[PET-MAD-S 1.6 (machine-learned potential)] BeAg2GeS4 (space group I-4, No. 82): ΔH_f = -0.57 eV per atom
[LDA] AuAg2In (space group Pmmm, No. 47) (remark: without LO-TO splitting): highest-frequency Γ mode without LO–TO splitting = 178 cm⁻¹
[PBEsol+DMFT] Hg2WMoN4 (space group P-6m2, No. 187): computed bandgap = 0.00 eV
[RPA@r2SCAN] LaAgCdP2 (space group P3m1, No. 156): ΔH_f = -0.75 eV per atom
[GGA-PBEsol] Ge4SSeTe2 (space group R3m, No. 160), external pressure of 1.5 GPa: average volume per atom = 22.6 Å3/atom
[HSE] Rb2CuAgZn2Se4 (space group C2/m, No. 12), uniaxially strained by -2.4% along [100], zero transverse strain: computed smallest direct gap = 2.840 eV
[GGA-PBEsol] Rb2AgAlBr6 (space group Fm-3m, No. 225): computed bandgap = 1.02 eV
[r²SCAN] LuInO3 (space group P21/m, No. 11) (remark: without LO-TO splitting): highest-frequency Γ mode without LO–TO splitting = 627 cm⁻¹
[MS-PBEl] Ti2CAs (space group P63/mmc): average volume per atom = 13.3 Å3/atom
[HSE] MgHgZnCdTe4 (space group Cm, No. 8): density = 5.686 g/cm^3, mean nearest-neighbour distance = 2.748 angstrom, cell parameter a = 16.85 angstrom, unit cell dimension b = 4.541 angstrom, lattice parameter c = 7.884 angstrom, cell angle beta (conventional cell) = 117.9 °
[r2SCAN+SOC] Y3Sb2Te (space group P-3m1, No. 164): average volume per atom = 29.8 Å3/atom
[GGA-PBEsol] ilmenite-type ZnSnO3 (space group R-3), +3% biaxial strain in the (0001) plane: lowest zone-centre optic mode frequency (negative when imaginary) = 100.3 cm⁻¹